DFT results

Within ωB97X-D3(BJ), the pre-reaction complex for the gas-phase abstraction reaction YCl3 + CH3 → YCl2 + CH3Cl (spin multiplicity 2) is found to have an entropy with respect to the infinitely separated reactants (298 K, 1 bar) of -100.6 J/(mol K), an internuclear distance R(Y–C) of the additional bond between the two reactant fragments of 2.68 Å, an Y-C MBO (additional reactant–reactant bond) of 0.34, a net Hirshfeld charge on the first reactant moiety of -0.24 e and a sum of atomic spin populations over the first reactant of 0.15.
Within r2SCAN+rVV10, the band of the symmetric N-C stretch of CH3 bonded to N (one mode per cell) at the reacting site after the step SiMe3(NMe2) → SiMe3* + NMe2* on Mo(110) with 0.5 ML O in threefold hollows, (2×1) (A_cell = 1.1 nm²) (remark: such values missed their lab check in r2SCAN+rVV10; the product may have lower forms) is found to have a ν̃_harm of 923 cm⁻¹.
Within HSE06 on r2SCAN geometries, Te on Ge's site at the 90° Shockley partial in Ge in Fd-3m (Burgers vector 1/6⟨112⟩, line along ⟨110⟩, glide plane (111), core structure: glide set, with the double-period reconstruction, one defect per 16.1 Å of line) (remark: the same calculation in r2SCAN missed its lab check in Si; an electronic state is unsure) is found to have a binding energy to the dislocation (positive = attractive) at a Fermi level 0.04 eV above the VBM of 0.46 eV and a binding energy to the dislocation (positive = attractive) at a Fermi level 0.61 eV above the VBM of 1.17 eV.
a single Sb adatom at a B step (with a triangular microfacet) of Au(111) was studied in transition-state theory on PBEsol with r2SCAN+rVV10's prefactor (remark: the same calculation in r2SCAN+rVV10 missed its lab check on barriers; only a scale, as the barrier is under 3 kT), where its intralayer hop rate per path on the terrace, 400 °C equals 2.3e+11 s⁻¹.
Within PBEsol ΔSCF on r2SCAN+rVV10 geometries, a surface N atom (bonded to 2 Si, and to Si of the adsorbate; 0.2 Å below the adsorbate-free surface's top heavy atom) beside reacted SiHCl3 (split into Cl2HSi (on N and Si) and Cl (on Si)) on clean β-Si3N4(0001) surface (at a coverage of 0.67/nm²) (remark: its lab check passed, but had no case like this; the surface is metastable, as it has a lower form; other products may be lower) is found to have a N 1s binding energy (referenced to the vacuum level of the adsorbate-free surface, calibrated to one measured line) of 403.77 eV and a N 1s binding energy shift relative to the substrate peak of 0.95 eV.
The band of the symmetric In-O stretch of OH bonded to three In (mixed with the In-O stretch of OH bonded to Hf and In; one mode per cell) at the reacting site after the step O-H* + HfCl4 → O-HfCl3* + HCl on hydroxylated bixbyite In2O3(111), with 3.4 bridging OH per nm² (1.8 nm² cell) was studied in GGA-PBEsol (remark: the product may have lower forms), where its mean length of the bonds involved in the stretch equals 2.277 Å.
Within r²SCAN, an O atom (bonded to 4 Zn; to 1 In and 3 Zn without the defect; 3.24 Å from the defect) at an O vacancy (charge +2; the missing O was bonded to 3 In and 1 Zn; nearest metals In at 2.0 Å, Zn at 2.3 Å, In at 2.4 Å, In at 2.7 Å and In at 3.5 Å) in a-In-Zn-O (cation ratio In:Zn = 1:3) (remark: not checked against measurements; a learned potential made the glass; includes a lasting rearrangement of the glass; without the cell's charged background, about 0.2 eV higher per unit of positive charge; with the core hole its sign may differ) is found to have an O 1s XPS binding energy shift (initial-state approximation) referenced to the mean of all O sites in the defect-free film of 0.09 eV and a change in the atom's initial-state O 1s binding energy on introducing the defect of 0.20 eV.
A free-standing 2.95 nm thick (110) film of WSi2 in I4/mmm (number of atomic layers N = 13) was studied in RPBE on rescaled r2SCAN geometries (remark: this method missed its lab check on elements' work functions), where its electron work function equals 4.16 eV.
Within PBE0-D3(BJ)/SMD//B3LYP-D4 with no outer waters, the aqueous conversion of [Ce(H2PO4)3(H2O)6] (tricapped trigonal prismatic, doublet, ligand bound by 3 phosphoryl O, protonated at phosphoryl O ×6) to [Ce(H2PO4)3(H2O)5] (square antiprismatic, doublet, ligand bound by 3 phosphoryl O, protonated at phosphoryl O ×6) (balanced by liquid water; ligand, in any protonation state: phosphate) (remark: not checked against measurements) is found to have a Gibbs energy change under standard-state conditions at 25 °C of 7.3 kJ/mol.
Within r²SCAN, an O atom (bonded to 2 In and 2 Zn at 2.01 to 2.24 Å) in a-In-Zn-O (cation ratio In:Zn = 1:2) (non-defective cell, melt-quench realization 3) (remark: such values missed their lab check; a learned potential made the glass) is found to have a C_Q(¹⁷O) of -1.40 MHz and an EFG tensor asymmetry of 0.85.
the reaction SiH2Cl2* → SiHCl2* + H* on Co/Si-terminated CoSi(100) precovered with 1.9 (EtCp) per nm² (1.56 nm² cell) was studied in RPBE//rev-vdW-DF2 (remark: the clean surface's value is doubtful; the clean surface's cell may differ in width), where its ETS(covered) − ETS(clean), both relative to the gas phase equals 0.17 eV.
the aqueous-phase hydrolysis of the Ge-Si linkage by H3O⁺ in the Ge(OH)3-SiH3 cluster representing SiGe (dissociative mechanism, 3 additional explicit waters, etchant concentration 1 mol/L) was studied in ωB97M-V/C-PCM//B3LYP-D4 (remark: this method missed its lab check; the change with temperature is unreliable; probably too high, as the hydronium must stay beside the bond; ωB97M-V's barriers for Ge and SiGe are far above those from measured etch rates), where its log10 of the per-bond transition state theory rate in s⁻¹ at 80 °C in 1 M etchant equals -22.8 and its log10 of the per-bond transition state theory rate in s⁻¹ at 160 °C in 1 M etchant equals -18.0.
SiH2Cl2 adsorbed on Si-terminated MnP-type RhSi(011) (axes b < a < c) precovered with 4.4 CH2CHCH2 per nm² (lateral cell area: 1.58 nm²) was studied in rev-vdW-DF2, where its net QTAIM charge on the adsorbate equals 0.00 e, its adsorption-induced work function change equals -0.08 eV and its highest-frequency harmonic mode of the adsorbate equals 2219 cm⁻¹.
Ni impurity at the fcc Cu Σ9[1-10](111)/(-1-15) asymmetric tilt grain boundary (most open Cu substitutional site, solute coverage 1/1.00 nm⁻²) was studied in r²SCAN (remark: this method missed its lab check), where its dopant or impurity segregation energy, bulk Cu substitutional site as zero (negative if trapped) equals 0.12 eV.
A Ga atom (neighbours O at 1.81, 1.86 and 1.87 Å; H at 1.63 Å; nearest metal Ga at 2.95 Å; 1.63 Å from the defect) at an O vacancy holding one H (charge +1; as H on metal; the missing O was bonded to 3 Ga and 1 Zn; nearest metals Ga at 1.8 Å, Ga at 2.0 Å, Ga at 2.4 Å, Zn at 2.6 Å and Ga at 3.6 Å) in amorphous phase of In-Ga-Zn-O with 1:4:1 cation stoichiometry was studied in r²SCAN (remark: such values missed their lab check; a learned potential made the glass), where its ⁷¹Ga NMR quadrupolar coupling parameter C_Q equals -18.1 MHz and its EFG tensor asymmetry equals 0.68.
Within DD-r2SCAN, substitutional As on the Se site in ZnSe (total magnetization (μB): 1 for q = 0, 0 for q = -1) (remark: such values missed their lab check) is found to have an Eem^vert (e⁻ capture, initial q = 0) of 1.60 eV, a Franck-Condon photoionization energy for electron release from charge -1 of 2.40 eV, a vertical emission energy for radiative hole capture at charge state -1 of 0.41 eV and a vertical optical ionization energy, hole to the valence band, initial charge state 0 of 1.20 eV.
Within LAK on r2SCAN geometries, an O atom (bonded to 2 Ga and 1 Zn; to 2 Ga and 2 Zn without the defect; 2.27 Å from the defect) at an O vacancy holding two H (charge +2; as one H on metal and a hydroxyl; the missing O was bonded to 2 Ga and 2 Zn; nearest metals Zn at 1.5 Å, Ga at 1.9 Å, Zn at 2.2 Å, Ga at 2.3 Å and Ga at 3.3 Å) in amorphous In-Ga-Zn oxide (In:Ga:Zn = 1:3:2) (remark: such values missed their lab check; a learned potential made the glass; the sign means little, as η is near 1) is found to have a C_Q(¹⁷O) of -4.64 MHz.
the reaction Ru(tmm)(CO)3* → Ru(CH2C(CH)CH2)(CO)3* + H* on Al-terminated RuAl(100) precovered with 14.9 Al per nm² (1.61 nm² cell, tmm: trimethylenemethane) was studied in harmonic transition-state theory on rev-vdW-DF2 (remark: this method missed its lab check on clean surfaces' barriers; the surface itself rearranges; an adsorbed state may be short-lived; the layer is metastable; a lower path, on which other bonds change too, may exist; may be too fast, as any rise to the separated fragments isn't counted), where its log10(k1/s⁻¹), forward step, T = 200 °C equals -6.1, its log10(k1/s⁻¹), forward step, T = 300 °C equals -2.1 and its log10(k1/s⁻¹), forward step, T = 400 °C equals 0.6.
The reaction O-H* + O-AlEt2* → (O)2AlEt* + C2H6 (later ligand exchange; following O-H* + AlEt3 → O-AlEt2* + C2H6; the grafted Al is bonded to one O and one OH of the surface) on hydroxylated hexagonal La2O3(0001) surface with 10.0 OH/nm² (lateral cell area of 1.20 nm²) was studied in transition-state theory on RPBE//r2SCAN+rVV10 (remark: r2SCAN+rVV10 missed its lab check on barriers; may be largely strain; other bonds change too), where its log10 k (k in s⁻¹) at 100 °C equals 2.7, its log10 k (k in s⁻¹) at 200 °C equals 4.9, its log10 k (k in s⁻¹) at 300 °C equals 6.3 and its log10 k (k in s⁻¹) at 400 °C equals 7.3.
Within r2SCAN+rVV10, CF2 on alpha-Al2O3(0001) bearing 5.1 singly coordinated OH and 5.1 bridging OH per nm² (coverage 0.73 per nm², reacted: CHF2 (with H from the surface, on O)) (remark: not checked against measurements; other products may be lower) is found to have an energy of reactive adsorption from the gas phase, negative for exothermic adsorption of -3.26 eV.
Within RPBE on rescaled rev-vdW-DF2 geometries, one Zr atom filling a single Ti vacancy 3.8 Å beneath the Si/Ti-terminated (0001) facet of Ti5Si3 (remark: the same calculation in rev-vdW-DF2 missed its lab check on pure metals) is found to have an E_f(Zr_Ti) with respect to solid Zr and Ti of 0.62 eV.
An F atom (in F3S; bonded to S; F-S 1.60 Å) of reacted SF6 (split into F3S (on Ge), F (on Ge) and 2 × F (on Si)) on clean Si0.5Ge0.5(100)-p(2×2) with buckled dimers (at a coverage of 0.82/nm²) was studied in r2SCAN ΔSCF on r2SCAN+rVV10 geometries (remark: its lab check passed, but had no case like this; one random arrangement of the alloy; other products may be lower; less sure, as electrons probably drifted into a level that the hole pulls down), where its F 1s binding energy (referenced to the vacuum level of the adsorbate-free surface, calibrated to one measured line) equals 691.05 eV.
N replacing O near the interface of SiO2 on the polar GaN surfaces (interface 2 between GaN (N face, (000-1)) and amorphous SiO2, 6.0 Å into the SiO2, 2 Si nearest neighbours) was studied in HISS (remark: one site in one model; includes a wider rearrangement of the stack; not converged with the cell's size; the same calculation in HSE06 missed its lab check), where its U_eff (q = +2) equals 1.21 eV and its U_eff (q = +1) equals -1.46 eV.
An N atom (bonded to 1 H at 1.01 Å and 3 Ga at 1.95 to 1.97 Å; bonded to the added H; 1.2 Å into the GaN from the interface at the Ga face (0001) of GaN) at interstitial H (charge +1; 2.2 Å into the GaN from the interface at the Ga face (0001) of GaN) in a stack of Al2O3 film on the GaN(0001) substrate was studied in r2SCAN ΔSCF on HSE06 geometries (remark: atoms' shifts narrowly missed their lab check; one small model of the interface; the glass has partly ordered), where its N 1s BE shift (reference: mean line position inside defect-free GaN) equals 1.31 eV.
A Si atom (bonded to 4 F, and to O of the surface) of intact adsorbed SiF4 on (001)-oriented anatase TiO2 after surface hydroxylation (4.7 × 10¹⁴ terminal OH groups/cm²) (at a coverage of 0.78/nm²) was studied in HSE06 ΔSCF on r2SCAN+rVV10 geometries (remark: its lab check passed, but had no case like this; the real surface's full reconstruction is left out), where its Si 2p3/2 binding energy (referenced to the vacuum level of the adsorbate-free surface, calibrated to one measured line) equals 109.51 eV.
gaseous Hf(NiPr2)(OMe)3 (name: (diisopropylamido)trimethoxohafnium) was studied in ωB97X-D3(BJ), where its largest angle subtended at Hf by two O atoms equals 110 deg.
Within HISS, interstitial O near the interface of SiO2 on the polar faces of 4H-SiC (0.3 Å into the 4H-SiC from interface 1, the Si face, (0001), of 4H-SiC against SiO2, bonded to 1 C + 1 Si at charge 0, bonded to 2 Si at charge -2) (remark: one site in one model; shallow levels aren't counted; the defect moves or rebonds away from this site; its depth differs with its charge) is found to have a favored charge state with the Fermi energy at the 4H-SiC VBM of 0.00 e and a thermodynamically stable charge state with the Fermi level at the 4H-SiC CBM of -2 e.
the second transition state in the aqueous cleavage of the Sc-N bond of Sc(OH)F(H2O)-NHSc(OH)2(H2O) (a cluster model of ScN) by HF (3 further explicit waters, etchant at 1 mol/L, a path on which the metal first binds the new group; at this point: Sc-N breaks and H transfer) was studied in ωB97M-V/SMD//B3LYP-D4, where its Wiberg bond order between the central Sc and the leaving N equals 0.13, its IAO charge on the central Sc atom equals 1.44 e and its leaving N atom charge (IAO) equals -1.01 e.
A free-standing 1.19 nm thick (101) film of MoSi2 in I4/mmm (12 atomic layers thick, terminated on each side by Si 0.99 Å above the next Mo plane before relaxation, ordered top-side Cl adsorption at 7.4×10¹⁴ atoms/cm², [1-1-1] transport at 300 K) was studied in r²SCAN (remark: not checked against measurements; the adsorbed atoms are so close that they probably repel and overlap), where its ballistic conductance normalised to width equals 3.41 G₀/nm, its ballistic Landauer conductance per cross-sectional area G/A equals 0.223 ×10¹⁵ S/m², its (G_bal/A)/(G_bal/A)_bulk equals 1.65, its CRTA conductivity divided by the bulk value at identical τ equals 0.928 and its G_bal/G_bal,clean along the same crystal direction equals 0.547.
Within PBEsol (partly with r2SCAN force constants) + T-matrix and Boltzmann transport, interstitial Ta in zinc-blende BP in F-43m (+1 charge state, 1 × 10²⁰ defects per cm³, excluding phonon scattering by free carriers) (remark: the same calculation in r2SCAN missed its lab check on dopants that give free carriers; from a small supercell, whose images affect the defect strongly) is found to have a lattice thermal conductivity at 300 K with a boundary scattering length of 20 nm of 19.5 W/mK, a lattice thermal conductivity at 300 K with a boundary scattering length of 100 nm of 32.2 W/mK and a lattice thermal conductivity at 300 K with a boundary scattering length of 1000 nm of 42.5 W/mK.
a single Pd atom adsorbed at a close-packed step of Ni(100) was studied in transition-state theory on RPBE (remark: the same calculation in r2SCAN+rVV10 missed its lab check on barriers), where its intralayer hop rate per path on the terrace, 25 °C equals 42 s⁻¹, its intralayer hop rate per path on the terrace, 100 °C equals 6200 s⁻¹, its intralayer hop rate per path on the terrace, 250 °C equals 1.9e+06 s⁻¹ and its intralayer hop rate per path on the terrace, 400 °C equals 4.4e+07 s⁻¹.
a shorted capacitor of polar (Pca21) Hf0.5Zr0.5O2 (001) between Ti-ended TiN(111) electrodes (8 cation planes thick, ordered alloy, rock-salt TiN strained to fit the film, single domain, polarization counted from cubic fluorite, with Al in place of all the outermost cations and 1/2 O removed for each outermost cation at its top interface, polarized toward the top interface) was studied in r2SCAN+rVV10 (remark: the same calculation in HSE06 missed its lab check; an interface reacted), where its n-type Schottky barrier with polarisation pointing away from the interface equals 0.89 eV, its conduction-band offset from the electrode Fermi level (P toward the interface) equals 0.56 eV, its p-type Schottky barrier with polarisation pointing away from the interface equals 3.70 eV and its φBp at the interface where P points from the film into the electrode equals 4.04 eV.